Calculated properties

With r²SCAN, we obtain for N incorporated on the S sublattice in Pd3Sn2S2 (I213) (sublattice concentration 1/8) a density of states within about 0.4 eV of the Fermi level of 0.320 states/eV per atom.
Calculations on In incorporated on the Ge sublattice (site 3 of 3) in Ca5Ge3O (Fmmm) (sublattice concentration 1/12) with AM05 yield a density of states within about 0.4 eV of the Fermi level of 0.531 states/eV per atom.
With HSE12, we obtain for the neutral vanadium vacancy (site 3 of 5) in V12RuGe3 (Pmmm) (supercell size: 32 atoms) a density of states within about 0.4 eV of the Fermi level of 0.551 states/eV per atom.
Calculations on Ti incorporated on the Mn sublattice in NbMnRu2 (P4/mmm) (sublattice concentration 1/8) with GGA-PBEsol yield a density of states within about 0.4 eV of the Fermi level of 0.634 states/eV per atom, a spin polarisation near the Fermi level of 27.59 %, a net spin moment of the cell of 27.06 μB and a largest spin moment on one atom of 3.457 μB.
With HSE, we obtain for W incorporated on the Ti sublattice in TiNb5 (C2/m) (sublattice concentration 1/4) a density of states within about 0.4 eV of the Fermi level of 1.111 states/eV per atom.
Calculations on Y6Zn3SiGe2 (C2/m) with r²SCAN yield a density of states within about 0.4 eV of the Fermi level of 0.481 states/eV per atom, a shear modulus (Hill average) of 35.26 GPa, a Young's modulus (Hill average) of 91.02 GPa, an energy of mixing from Y2ZnSi and Y2ZnGe in the P4/mmm structure of 0.036 meV/atom, a Poisson's ratio (Hill average) of 0.291 and a longitudinal speed of sound in a polycrystal of 4.605 km/s.
With HISS, we obtain for Y8RuCu2 (C2/m) a density of states within about 0.4 eV of the Fermi level of 0.540 states/eV per atom.
With r²SCAN, we obtain for Zn incorporated on the Pd sublattice (next to 2 Mo and 10 Pd) in MoPd7 (Fmmm) (sublattice concentration 1/28) a density of states within about 0.4 eV of the Fermi level of 0.886 states/eV per atom.